* Na2PdI6 (sodium palladium iodide) (Fm-3m, #225): PBEsol density 4.760 g/cm3, average nearest-neighbor distance 2.923 angstrom, unit cell dimension a 10.84 angstrom, mean distance between the sodium site and the 12 closest atoms 3.834 angstrom
* Ta2O5 (tantalum oxide) (I4/mmm, #139): MACE-MPA-0+D3(BJ) (machine-learned potential) formation enthalpy -2.85 eV per atom [experiment: Ta2O5 (β): formation enthalpy = -489 kcal/mol (powder, 298.15 K, combustion bomb calorimetry)]
* BaCd2S3 (Cmmm): SevenNet-l3i5 (machine-learned potential) formation enthalpy -0.94 eV per atom
* Ni2YB2C (I4/mmm, #139), under biaxial strain of +2% in the (001) plane: WC near-Fermi-level density of states (DOS, window half-width ≈ 0.2 eV) 0.442 states/eV per atom
* fluorite-type ZrH2: PBE near-Fermi-level density of states (DOS, window half-width ≈ 0.2 eV) 0.467 states/eV per atom, mean Fermi speed 2.565 10⁵ m/s
* TiNbVN3 (titanium niobium vanadium nitride) (P-6m2, #187), P-6m2 ordering, 0% unlike pairs: PBE near-Fermi-level density of states (DOS, window half-width ≈ 0.4 eV) 0.451 states/eV per atom, energy relative to the P3m1 ordering 7.737 meV atom⁻¹
* Ga5P3As2 (R3m, #160), uniaxial strain ε = -1% along [0001]: CHGNet 0.3.0 (machine-learned potential) V/N 21.8 Å^3/atom
* VSnSe4 (P-3m1), -3.6% biaxial strain in the (0001) plane: LDA spin polarization around the Fermi energy 14.74 %, largest single-site spin moment (m_max) 0.815 μB
* TaNbO5 (tantalum niobium oxide) (Cm, #8), under biaxial strain of -1.5% in the (001) plane: r²SCAN (remark: doubtful) E(ε) − E(0) 4.227 meV atom⁻¹
* zinc-blende TiC: PBEsol electron band mass 0.51 m₀
* NaAgVF6 (sodium silver vanadium fluoride) (P1, #1): PBE+U V/N 15.4 Å^3/atom
* Ti2W2AlC3 (titanium tungsten aluminum carbide) (P3m1, #156): PET-OMat-S (machine-learned potential) wavenumber of the lowest-lying optical phonon at the Brillouin zone centre (negative if imaginary) 42.61 cm^-1
* MgCd2ZnS4 (magnesium cadmium zinc sulfide) (P3m1, #156), uniaxial strain ε = -2.4% along [11-20]: PBE (remark: doubtful: the cell isn't fully relaxed) V/N 23.9 Å^3/atom
* Li5PS4Cl2 (Amm2, #38): PBEsol harmonic mean of the directional hole effective masses 1.360 m₀
* hcp Au (P63/mmc), -0.8% biaxial strain in the (11-20) plane: r²SCAN theoretical E_gap 0.00 eV [experiment: unstrained Au (phase not stated): band gap = 0 eV (a metal, no gap)]
* Ag2Cu2Al (R3m): PBE V/N 15.2 Å^3/atom